Calculated properties

At the DFT-r2SCAN level, the substitutional Al-Mo pair (both on Cu sites) in Cu (copper) (space group Fm-3m) (supercell of 108 sites, pair distance 4.42 Å, ideal sites 4.37 Å apart, 2 shared host neighbours) shows a shortest Mo-Cu distance of 2.57 Å and a displacement of Mo off the lattice site of 0.01 Å.